Simulation summary

With MEAM (force field), we obtain for Co3Pt [I4/mmm] (-3% uniaxial strain along [001]) an elastic strain energy of 5.410 meV atom⁻¹ and a uniaxial stress σ (positive in tension) of -4.485 GPa.

Calculations on Cu2InGa4 [C2/m] (+1.5% (100) biaxial strain) with SOGGA (remark: doubtful) yield an elastic strain energy of 1.868 meV atom⁻¹.

Calculations on V5S4 [I4/m] (+1% uniaxial strain along [001], other dimensions held) with PET-OMAD-S (machine-learned potential) yield an elastic strain energy of 1.139 meV atom⁻¹ and a uniaxial stress σ (positive in tension) of 2.631 GPa.

With PET-OMat-S (machine-learned potential), we obtain for WFeRu6 [P4/mmm] (+2.25% shear strain between [001] and [110]) (remark: not the ground state) an elastic strain energy of 4.156 meV atom⁻¹ and a τ_shear of 4.310 GPa.

Calculations on 15R-ZnS (+1.5% strain along the [0001] axis, no transverse cell relaxation) with Stillinger-Weber (force field) yield an elastic strain energy of 1.421 meV atom⁻¹ and a uniaxial stress σ (positive in tension) of 1.496 GPa.

With GGA-PBEsol, we obtain for Pb3Si3N8 [P-6] (+1.6% biaxial strain parallel to (0001), zero out-of-plane strain) an elastic strain energy of 4.694 meV atom⁻¹ and an average in-plane stress (tensile positive) of 3.547 GPa.

With MACE-MPA-0 (machine-learned potential), we obtain for Ag4Co3IrTe8 [R-3m] (-2% (0001) biaxial strain) an elastic strain energy of 6.519 meV atom⁻¹ and an average in-plane stress (tensile positive) of -2.059 GPa.

With PET-OMAD-S (machine-learned potential), we obtain for ordered HgS0.6Se0.4 [Cm] (+0.8% strain applied along the [010] axis) an elastic strain energy of 0.229 meV atom⁻¹ and a uniaxial stress σ (positive in tension) of 0.337 GPa.

Calculations on InSe [C2/m] (-2% uniaxial strain along [100]) with r²SCAN+D3(BJ) (remark: doubtful: it relaxed to a cell whose proportions differ from the given one's by over 8%) yield an elastic strain energy of 2.430 meV atom⁻¹ and a uniaxial stress σ (positive in tension) of -1.418 GPa.

Calculations on Zr2PbP [P63/mmc] (-0.5% (10-10) biaxial strain) with r²SCAN yield an elastic strain energy of 0.236 meV atom⁻¹ and an average in-plane stress (tensile positive) of -0.418 GPa.

With GGA-PBEsol, we obtain for LiAs3O8 [C2/m] (+1.5% (001) biaxial strain) an elastic strain energy of 3.228 meV atom⁻¹ and an average in-plane stress (tensile positive) of 3.213 GPa.

Calculations on ordered Cd0.6Hg0.4S0.6Te0.4 [I-4m2] (+2.4% strain along the [001] axis, no transverse cell relaxation) with Stillinger-Weber (force field) yield an elastic strain energy of 3.991 meV atom⁻¹ and a uniaxial stress σ (positive in tension) of 1.871 GPa.

Calculations on Cr2FeGaN [P4/mmm] (+2.4% biaxial strain parallel to (001), zero out-of-plane strain) with GGA-PBEsol yield an elastic strain energy of 21.70 meV atom⁻¹ and an average in-plane stress (tensile positive) of 12.96 GPa.

Calculations on K2TlPO4 [Imm2] (+0.75% (001) biaxial strain) with MACE-MPA-0 (machine-learned potential) yield an elastic strain energy of 0.433 meV atom⁻¹ and an average in-plane stress (tensile positive) of 0.498 GPa.

Calculations on alpha-Ga4GeO8 [C2/m] (+3% uniaxial strain along [010]) with GGA-PBEsol yield an elastic strain energy of 7.990 meV atom⁻¹ and a uniaxial stress σ (positive in tension) of 7.878 GPa.

With PET-OMat-S (machine-learned potential), we obtain for TlRbLi2TeSe [Pm] (+1.5% (001) biaxial strain) an elastic strain energy of 1.446 meV atom⁻¹ and an average in-plane stress (tensile positive) of 0.506 GPa.

Calculations on laitakarite (Bi4Se3) [R-3m] (+2.4% strain applied along the [11-20] axis) with vdW-DF3-opt2 yield an elastic strain energy of 2.248 meV atom⁻¹ and a uniaxial stress σ (positive in tension) of 1.070 GPa.

Calculations on Ca2SnO4 [Pbam] (-1.5% (001) biaxial strain) with PET-MAD-S 1.6 (machine-learned potential) yield an elastic strain energy of 4.889 meV atom⁻¹ and an average in-plane stress (tensile positive) of -4.025 GPa.

With HSE, we obtain for MnCo4Te6 [R-3] (-1% (0001) biaxial strain) (remark: not the ground state; doubtful) an elastic strain energy of 1.451 meV atom⁻¹ and an average in-plane stress (tensile positive) of -1.002 GPa.

With MACE-MPA-0+D3(BJ) (machine-learned potential), we obtain for ordered In0.5Ga1.5Al2NP3 [Cm] (applied [100]–[010] shear of +2.4%) an elastic strain energy of 1.014 meV atom⁻¹ and a τ_shear of 0.728 GPa.

Calculations on W2MoCo3 [Pmm2] (-1.2% (010) biaxial strain) with HISS yield an elastic strain energy of 4.255 meV atom⁻¹ and an average in-plane stress (tensile positive) of -4.575 GPa.

With rev-vdW-DF2, we obtain for orthorhombic HgO (-2.4% (010) biaxial strain) an elastic strain energy of 7.870 meV atom⁻¹ and an average in-plane stress (tensile positive) of -3.254 GPa.

With r²SCAN, we obtain for NaYCo4O8 [F-43m] (-3% (001) biaxial strain) an elastic strain energy of 5.878 meV atom⁻¹ and an average in-plane stress (tensile positive) of -3.022 GPa.

With PET-OMat-S (machine-learned potential), we obtain for HfRh4In2Si [P4/mmm] (+2% biaxial strain parallel to (001), zero out-of-plane strain) an elastic strain energy of 13.92 meV atom⁻¹ and an average in-plane stress (tensile positive) of 6.612 GPa.

Calculations on Na2CaHfTe4 [P2/m] (+2% biaxial strain in the (010) plane) with r²SCAN+D3(BJ)-ATM yield an elastic strain energy of 4.903 meV atom⁻¹ and an average in-plane stress (tensile positive) of 1.272 GPa.

Calculations on Zr5Sb4 [P63/mcm] (-3% (11-20) biaxial strain) with GGA-PBEsol (remark: doubtful) yield an elastic strain energy of 26.62 meV atom⁻¹.

With r²SCAN, we obtain for Ag2CdGeSe3Te [Cm] (+1% uniaxial strain along [100]) an elastic strain energy of 0.369 meV atom⁻¹ and a uniaxial stress σ (positive in tension) of 0.447 GPa.

Calculations on Sr10N4SeS3 [P1] (-1% biaxial strain in the (010) plane) with PET-OMAD-S (machine-learned potential) yield an elastic strain energy of 1.508 meV atom⁻¹ and an average in-plane stress (tensile positive) of -1.022 GPa.

With MACE-MPA-0 (machine-learned potential), we obtain for Cu2ZnGeSTe3 [Cm] (+2.4% (001) biaxial strain) an elastic strain energy of 4.919 meV atom⁻¹ and an average in-plane stress (tensile positive) of 1.230 GPa.

With EAM (force field), we obtain for AgPtCuAl5 [P4mm] (-1.5% uniaxial strain along [001]) (remark: doubtful: it relaxed to a cell whose proportions differ from the given one's by over 8%) an elastic strain energy of 0.691 meV atom⁻¹ and a uniaxial stress σ (positive in tension) of -0.969 GPa.

With r²SCAN+D3(BJ), we obtain for WTi2S2Se4 [P3m1] (-2% (0001) biaxial strain) an elastic strain energy of 11.99 meV atom⁻¹ and an average in-plane stress (tensile positive) of -4.538 GPa.

Calculations on Fe3PtNi4 [Pmmm] (+1% strain applied along the [100] axis) with PET-OMat-S (machine-learned potential) yield an elastic strain energy of 0.810 meV atom⁻¹ and a uniaxial stress σ (positive in tension) of 2.174 GPa.